Simulation summary

BEEF-vdW predicts that intermetallic Co5Al in Amm2 (treated as non-magnetic) has a near-Fermi-level density of states (DOS, window half-width ≈ 0.2 eV) of 2.190 states/eV per atom.

vdW-DF3-opt1 predicts that La4Y2Ge3Se3 in C2/m (remark: doubtful: it includes the strain energy of another functional's geometry) has a ΔHf of -1.46 eV per atom.